Computed values

Q: What does r2SCAN with HSE06 band edges give for Cs vacancy in CsK2Ho(PO4)2 (space group P-3m1) (remark: further charges may be stable)?
A: The full width at half maximum of the emission band at 300 K for electron capture at charge 0 is 0.84 eV.

Q: What does r2SCAN with HSE06 band edges give for the F$_\text{S}$ defect in olivine-type Mg$_{2}$SiS$_{4}$ (space group Pnma, No. 62) (4c site (0.41, 0.25, 0.26))?
A: The free-to-bound emission linewidth at 300 K (hole capture in charge state -1) is 0.55 eV.

Q: What does r2SCAN with HSE06 band edges give for the Zn$_\text{S}$ defect in 4H-ZnS (2a (0, 0, 0.19)) (remark: further charges may be stable)?
A: The free-to-bound emission linewidth at 300 K (hole capture in charge state +1) is 0.43 eV.

Q: What does r2SCAN with HSE06 band edges give for the H$_\text{i}$ defect in monoclinic ZnMo$_{2}$O$_{7}$ (space group P2$_{1}$, No. 4)?
A: The free-to-bound emission linewidth at 300 K (hole capture in charge state 0) is 0.65 eV.